## powellite (MoCaO$_4$)
LDA results
remark: of the electrons alone, at long wavelengths
index of refraction: 2.06
birefringence: 0.0161
expt.: refractive index = 1.974 (powellite, tetragonal, at 589 nm), size of the birefringence = 0.011 (powellite, at 589 nm)

## spinel Ga$_2$ZnO$_4$ (space group Fd-3m, cubic)
B3LYP results
remark: of the electrons alone, at long wavelengths
index of refraction: 1.92
birefringence: 0.000
expt.: refractive index = 1.948 (spinel, single crystal, at 600 nm, ellipsometry)

## Ca4PrO(BO3)3 (space group Cm)
HSEsol results
remark: of the electrons alone, at long wavelengths
index of refraction: 1.72
birefringence: 0.0319

## W$_3$Eu$_2$O$_{12}$ (space group C2/c, monoclinic)
HSE06+D3 results
remark: D3 may have made this false; of the electrons alone, at long wavelengths
index of refraction: 1.95
birefringence: 0.0432

## geikielite (MgTiO3) (space group R-3)
B3LYP results
remark: of the electrons alone, at long wavelengths
index of refraction: 2.03
birefringence: 0.246
expt.: refractive index = 2.19 (geikielite (hexagonal), mean index)

## KVO3 (space group Pbcm)
r2SCAN results
remark: of the electrons alone, at long wavelengths
index of refraction: 1.77
birefringence: 0.126
expt.: refractive index = 1.72 (at 589 nm, least principal value), size of the birefringence = 0.142

## B$_4$C (space group Cm, monoclinic)
PBEsol results
remark: of the electrons alone, at long wavelengths
index of refraction: 2.67
birefringence: 0.0368
expt.: B4C (trigonal, R-3m): refractive index = 3.231 (at 589 nm)

## ReO3-type ScF$_3$, structure from r2SCAN relaxation
r²SCAN with independent particles and HSE06's gap, at 589 nm results
index of refraction: 1.43
birefringence: 0.000
expt.: refractive index = 1.401 (at 589 nm, only one index listed)

## fluorite CdF2 (space group Fm-3m)
HSE06 results
remark: of the electrons alone, at long wavelengths
index of refraction: 1.58
birefringence: 0.000
expt.: refractive index = 1.56 (C1 (fluorite), at 589 nm)

## ZrTe3O8 (space group Ia-3)
PBEsol results
remark: of the electrons alone, at long wavelengths
index of refraction: 2.22
birefringence: 0.000

## rock-salt BaS (space group Fm-3m, cubic), structure relaxed with r2SCAN+rVV10
r²SCAN+rVV10 with independent particles and r²SCAN+rVV10's gap, at 589 nm results
index of refraction: 2.33
birefringence: 0.000
expt.: refractive index = 2.075 (long-wavelength limit, n infinity)

## hexagonal perovskite Ta$_4$Ba$_5$O$_{15}$
r²SCAN0 results
remark: of the electrons alone, at long wavelengths
index of refraction: 2.00
birefringence: 0.0974